[optB88-vdW//r2SCAN+rVV10] clean platinum (111) surface, reaction Ru(acac)2(CO)2 → C12H13O6Ru* + H* (by C-H scission; Ru(acac)2(CO)2 = bis(acetylacetonato)dicarbonylruthenium), 1.67 nm² surface unit cell (remark: r2SCAN+rVV10 missed its lab check on barriers; its electronic state is in doubt): transition-state energy (relative to the separated reactants) = -1.35 eV
[r2SCAN+rVV10] clean copper (100) surface, reaction Ru(tmm)(CO)3 → Ru(tmm)(CO)2* + CO* (Ru(tmm)(CO)3 = tricarbonyl(trimethylenemethane)ruthenium) at a full inhibitor layer of (dimethylamino)trimethylsilane (bound by SiMe3(NMe2) → SiC5H14N* + ½ H2; 2.0 per nm²), 1.01 nm² surface unit cell (remark: not checked against measurements): transition-state energy (relative to the separated reactants) = 1.22 eV, activation barrier (from the adsorbed state) = 1.80 eV, shift of the transition-state energy by the inhibitor (inhibited less uninhibited surface, each at its best site) = 2.46 eV, reaction energy (from the separated reactants to the adsorbed products) = 0.44 eV
[rev-vdW-DF2//r2SCAN+rVV10] clean tungsten (110) surface, reaction [C3H2N2]H* + Hf(NMe2)4 → [C3H2N2]Hf(NMe2)3* + HNMe2 (Hf(NMe2)4 = tetrakis(dimethylamido)hafnium) at a full inhibitor layer of imidazole (bound by imidazole → C3H3N2* + ½ H2; 6.1 per nm²), 1.48 nm² surface unit cell (remark: not checked against measurements): transition-state energy (relative to the separated reactants) = 0.88 eV, activation barrier (from the adsorbed state) = 1.47 eV, reaction energy (from the separated reactants to the adsorbed products) = 0.87 eV, reaction energy (from the separated reactants to the separated products) = 0.57 eV
[optB88-vdW//r2SCAN+rVV10] amorphous SiO2 with 4.1 OH per nm², reaction Ru(tmm)(CO)3 → Ru(tmm)(CO)2* + CO (Ru(tmm)(CO)3 = tricarbonyl(trimethylenemethane)ruthenium) at a full inhibitor layer of (dimethylamino)dimethyl(3,3,3-trifluoropropyl)silane (bound by SiMe2(C2H4CF3)(NMe2) + H* → SiC5H10F3* + C2H7N; 2.1 per nm²), less one molecule per cell,, 1.45 nm² cell (remark: not checked against measurements; one patch of a glass that a learned potential made; the slab has a lower form): transition-state energy (relative to the separated reactants) = 0.85 eV, activation barrier (from the adsorbed state) = 1.78 eV, shift of the transition-state energy by the inhibitor (inhibited less uninhibited surface, each at its best site) = 0.15 eV, reaction energy (from the separated reactants to the adsorbed products) = 0.69 eV, reaction energy (from the separated reactants to the separated products) = 0.82 eV
[optB88-vdW//r2SCAN+rVV10] clean ruthenium (0001) surface, reaction Si(OH)(OtBu)3 → C12H27O4Si* + H* (by O-H scission; Si(OH)(OtBu)3 = tris(tert-butoxy)(hydroxy)silane) at a full inhibitor layer of butanethiol (bound by BuSH → C4H9S* + ½ H2; 5.7 per nm²), 1.57 nm² surface unit cell (remark: not checked against measurements; a surface atom is drawn up, over an unknown barrier; from a constrained structure, not a true saddle): transition-state energy (relative to the separated reactants) = 6.19 eV, activation barrier (from the adsorbed state) = 7.17 eV, shift of the transition-state energy by the inhibitor (inhibited less uninhibited surface, each at its best site) = 7.28 eV
[rev-vdW-DF2//r2SCAN+rVV10] a-Al2O3 (7.2 OH/nm²), reaction MoCl5 → MoCl4* + Cl* at a full inhibitor layer of FC6H4NH2 (bound by FC6H4NH2 + OH* → C6H5NF* + H2O; 3.6 per nm²), less one molecule per cell,, 1.11 nm² surface unit cell (remark: not checked against measurements; an unconfirmed saddle; one patch of a glass that a learned potential made; the slab has a lower form): transition-state energy (relative to the separated reactants) = -0.06 eV, activation barrier (from the adsorbed state) = 0.76 eV, shift of the transition-state energy by the inhibitor (inhibited less uninhibited surface, each at its best site) = 1.35 eV
[r2SCAN+rVV10] bare TiN(100) slab, reaction Mo(CO)6 → Mo(CO)5* + CO* at a full inhibitor layer of pyridine (bound by pyridine → C5H4N* + ½ H2; 4.5 per nm²), 1.78 nm² surface unit cell (remark: not checked against measurements; from a constrained structure, not a true saddle; the inhibitors move aside, over an unknown barrier): transition-state energy (relative to the separated reactants) = 3.84 eV, shift of the transition-state energy by the inhibitor (inhibited less uninhibited surface, each at its best site) = 4.92 eV
[r2SCAN+rVV10] W-terminated WC(0001), bare, reaction Hf(NEtMe)4 → Hf(NEtMe)3* + NEtMe* (Hf(NEtMe)4 = tetrakis(ethylmethylamido)hafnium), 0.88 nm² surface unit cell (remark: this method missed its lab check on barriers; crowded by its periodic images): transition-state energy (relative to the separated reactants) = -3.05 eV
[ωB97M-V//r2SCAN+rVV10] hydroxylated monoclinic ZrO2 (-111) surface with a bridging OH density of 4.5 nm⁻², reaction O-H* + Zr(NMe2)4 → O-Zr(NMe2)3* + HNMe2 (Zr(NMe2)4 = tetrakis(dimethylamido)zirconium) at a full inhibitor layer of acetylacetone (enol) (bound by Hacac + OH* → C5H7O2* + H2O; 3.0 per nm²), 1.33 nm² surface unit cell (remark: not checked against measurements; the inhibitors move aside, over an unknown barrier): transition-state energy (relative to the separated reactants) = 1.89 eV, activation barrier (from the adsorbed state) = 2.65 eV, shift of the transition-state energy by the inhibitor (inhibited less uninhibited surface, each at its best site) = 4.60 eV, reaction energy (from the separated reactants to the adsorbed products) = 1.68 eV, reaction energy (from the separated reactants to the separated products) = 0.80 eV
[r2SCAN+rVV10] clean cobalt (0001) surface, reaction C4H10O3P* + H2 → BuPO3H2 + H* at a full inhibitor layer of butylphosphonic acid (bound by BuPO3H2 → PC4H10O3* + ½ H2; 5.4 per nm²), 1.47 nm² surface unit cell (remark: this method missed its lab check on layers' densities and losses): transition-state energy (relative to the separated reactants) = 0.86 eV, largest barrier from a minimum on the path itself = 0.83 eV, reaction energy (from the separated reactants to the adsorbed products) = 0.19 eV, reaction energy (from the separated reactants to the separated products) = 1.44 eV, desorption energy of the gaseous product = 1.24 eV
[rev-vdW-DF2//r2SCAN+rVV10] hydroxylated hexagonal La2O3(0001), with 10.0 OH per nm², reaction HfCl4 → HfCl3* + Cl* at a full inhibitor layer of butanethiol (bound by BuSH + OH* → C4H9S* + H2O; 5.8 per nm²), less one molecule per cell,, 1.20 nm² cell (remark: not checked against measurements; other bonds change too; the inhibitors move aside, over an unknown barrier; the slab has a lower form; the surface has many forms, and lower ones may exist; the top may be a constrained point on the way into the layer): transition-state energy (relative to the separated reactants) = 0.16 eV, shift of the transition-state energy by the inhibitor (inhibited less uninhibited surface, each at its best site) = 2.89 eV
[r2SCAN+rVV10] amorphous WO3 with 4.1 OH per nm² (a model of tungsten's native oxide), reaction O-H* + MoO2Cl2 → O-MoO2Cl* + HCl at a full inhibitor layer of trimethoxy(propyl)silane (bound by Si(nPr)(OMe)3 + H* → SiC5H13O2* + CH4O; 2.0 per nm²), 1.46 nm² cell (remark: not checked against measurements; from a constrained structure, not a true saddle; one patch of a glass that a learned potential made): transition-state energy (relative to the separated reactants) = 0.42 eV, activation barrier (from the adsorbed state) = 1.15 eV, shift of the transition-state energy by the inhibitor (inhibited less uninhibited surface, each at its best site) = 0.72 eV
[r2SCAN+rVV10] clean molybdenum (110) surface, reaction MoO2Cl2 → MoOCl2* + O* at a full inhibitor layer of octylphosphonic acid (bound by OctPO3H2 → PC8H18O3* + ½ H2; 5.9 per nm²), 1.54 nm² surface unit cell (remark: not checked against measurements; a structure isn't fully relaxed; from a constrained structure, not a true saddle; the inhibitors move aside, over an unknown barrier): transition-state energy (relative to the separated reactants) = 3.34 eV, activation barrier (from the adsorbed state) = 3.94 eV, shift of the transition-state energy by the inhibitor (inhibited less uninhibited surface, each at its best site) = 8.50 eV
[optB88-vdW//r2SCAN+rVV10] Ge(100)-(2×1), with one H on each dimer atom, reaction Ge-H* + MoOCl4 → Ge-Cl* + MoHOCl3, 1.28 nm² cell (remark: r2SCAN+rVV10 missed its lab check on barriers): transition-state energy (relative to the separated reactants) = -0.32 eV
[r2SCAN+rVV10] uncovered cubic TaN(100) in a distorted form, reaction Ru(EtCp)(dmpd) → C14H19Ru* + H* (by C-H scission, with the H going to the surface's N; Ru(EtCp)(dmpd) = (2,4-dimethylpentadienyl)(ethylcyclopentadienyl)ruthenium), 1.54 nm² surface unit cell (remark: this method missed its lab check on barriers; a higher saddle may lie on the way; a structure isn't fully relaxed; the ideal slab's distortion is peculiar to this cell): transition-state energy (relative to the separated reactants) = -1.73 eV
[rev-vdW-DF2//r2SCAN+rVV10] disordered RuO2 layer on Ru(0001), with 3.8 OH per nm² (a model of ruthenium's native oxide), reaction O-H* + Hf(NEtMe)4 → O-Hf(NEtMe)3* + HNEtMe (Hf(NEtMe)4 = tetrakis(ethylmethylamido)hafnium), 1.57 nm² cell (remark: r2SCAN+rVV10 missed its lab check on barriers; a lower path may exist; a structure isn't fully relaxed; its electronic state is in doubt; one patch of a glass that a learned potential made): transition-state energy (relative to the separated reactants) = -2.18 eV
[optB88-vdW//r2SCAN+rVV10] clean iridium (111) surface, reaction HfCp(NMe2)3 → Hf(NMe2)3* + C5H5* (HfCp(NMe2)3 = (cyclopentadienyl)tris(dimethylamido)hafnium), 1.02 nm² surface unit cell (remark: r2SCAN+rVV10 missed its lab check on barriers; crowded by its periodic images): transition-state energy (relative to the separated reactants) = -1.46 eV
[optB88-vdW//r2SCAN+rVV10] a-HfO2 (6.7 OH/nm²), reaction Hf(NEtMe)4 → Hf(NEtMe)3* + NEtMe* (Hf(NEtMe)4 = tetrakis(ethylmethylamido)hafnium), 1.19 nm² surface unit cell (remark: r2SCAN+rVV10 missed its lab check on barriers; one patch of a glass that a learned potential made): transition-state energy (relative to the separated reactants) = -0.90 eV
[rev-vdW-DF2//r2SCAN+rVV10] a-TiO2 (4.1 OH/nm²), reaction Ru(acac)2(CO)2 → Ru(acac)(CO)2* + acac* (Ru(acac)2(CO)2 = bis(acetylacetonato)dicarbonylruthenium), 1.46 nm² surface unit cell (remark: r2SCAN+rVV10 missed its lab check on barriers; one patch of a glass that a learned potential made; the saddle may be that of another motion): transition-state energy (relative to the separated reactants) = -0.30 eV, largest barrier from a minimum on the path itself = 0.87 eV
[r2SCAN+rVV10] Mo native oxide, modeled as a-MoO3 with 4.1 OH/nm², reaction Ru(EtCp)2 → C14H17Ru* + H* (by C-H scission; Ru(EtCp)2 = bis(ethylcyclopentadienyl)ruthenium) at a full inhibitor layer of butylphosphonic acid (bound by BuPO3H2 + OH* → PC4H10O3* + H2O; 3.4 per nm²), 1.46 nm² surface unit cell (remark: not checked against measurements; a structure isn't fully relaxed; from a constrained structure, not a true saddle; one patch of a glass that a learned potential made): transition-state energy (relative to the separated reactants) = 1.63 eV, activation barrier (from the adsorbed state) = 2.40 eV, shift of the transition-state energy by the inhibitor (inhibited less uninhibited surface, each at its best site) = 1.58 eV
[r2SCAN+rVV10] amorphous InGaZnO4 with 6.9 OH per nm², reaction O-H* + Ru(tmm)(CO)3 → O-Ru(CO)3(tmm·H)* (Ru(tmm)(CO)3 = tricarbonyl(trimethylenemethane)ruthenium) at a full inhibitor layer of aniline (bound by aniline + OH* → C6H6N* + H2O; 4.3 per nm²), less one molecule per cell,, 1.16 nm² cell (remark: not checked against measurements; one patch of a glass that a learned potential made; the slab has a lower form): transition-state energy (relative to the separated reactants) = 1.39 eV, activation barrier (from the adsorbed state) = 2.09 eV, shift of the transition-state energy by the inhibitor (inhibited less uninhibited surface, each at its best site) = 1.10 eV
[rev-vdW-DF2//r2SCAN+rVV10] wz-CoO(0001) with 5.7 bridging OH nm⁻², as a model of the native oxide on cobalt, reaction O-H* + HfCp(NMe2)3 → O-Hf(NMe2)3* + CpH (HfCp(NMe2)3 = (cyclopentadienyl)tris(dimethylamido)hafnium), 1.40 nm² surface unit cell (remark: r2SCAN+rVV10 missed its lab check on barriers; a higher saddle may lie on the way; a lower path may exist; this method nearly closes the oxide's gap): transition-state energy (relative to the separated reactants) = -0.46 eV
[ωB97M-V//r2SCAN+rVV10] Cl-terminated Si0.5Ge0.5(100)-(2×1) (one Cl per dimer atom), reaction PH2(tBu) → PH(tBu)* + H* (PH2(tBu) = (tert-butyl)phosphine), 1.22 nm² surface unit cell (remark: r2SCAN+rVV10 missed its lab check on barriers; one random arrangement of the alloy): transition-state energy (relative to the separated reactants) = 1.00 eV
[r2SCAN+rVV10] clean rhodium (111) surface, reaction MoO2Cl2 → MoO2Cl* + Cl* at a full inhibitor layer of (dimethylamino)trimethylsilane (bound by SiMe3(NMe2) → SiC5H14N* + ½ H2; 2.0 per nm²), 0.99 nm² surface unit cell (remark: not checked against measurements; r2SCAN+rVV10's magnetism here may be an artefact): transition-state energy (relative to the separated reactants) = -1.09 eV, activation barrier (from the adsorbed state) = 1.04 eV, reaction energy (from the separated reactants to the adsorbed products) = -2.77 eV